ordered Cd0.5Zn0.5Te (P-4m2), -1.5% uniaxial strain along [100], other dimensions held by bond-order (force field) → E_strained − E_unstrained 1.356 meV/atom, uniaxial stress (+ tensile, − compressive) -0.956 GPa
MgSiNSb (P3m1), -1% uniaxial strain along [0001] by revPBE → E_strained − E_unstrained 0.645 meV/atom, uniaxial stress (+ tensile, − compressive) -1.031 GPa
silica (P6_322), +2.4% biaxial strain in the (10-10) plane by LDA → E_strained − E_unstrained 9.291 meV/atom, ⟨σ_∥⟩ (tension positive) 4.137 GPa
ordered Mg0.375Zn0.625O (P3m1), +4.5% shear strain between [11-20] and [0001] by PET-OMat-S (machine-learned potential) → E_strained − E_unstrained 3.444 meV/atom, σ_shear 1.941 GPa
alpha-cesium lead bromide, +2% biaxial strain in the (111) plane, other dimensions held by PBE (remark: doubtful) → E_strained − E_unstrained 3.963 meV/atom
titanium dioxide(B) (C2/m), +1.6% biaxial strain in the (001) plane by GFN1-xTB (tight binding) → E_strained − E_unstrained 4.716 meV/atom, ⟨σ_∥⟩ (tension positive) 4.322 GPa
NbScBa2O6 (P4/mmm), -3% biaxial strain in the (001) plane, other dimensions held by PBEsol → E_strained − E_unstrained 35.70 meV/atom, ⟨σ_∥⟩ (tension positive) -14.68 GPa
Sn3S4Se2 (P3m1), +3.6% biaxial strain in the (0001) plane, other dimensions held by LDA (remark: doubtful: it includes the strain energy of another functional's geometry) → E_strained − E_unstrained 40.22 meV/atom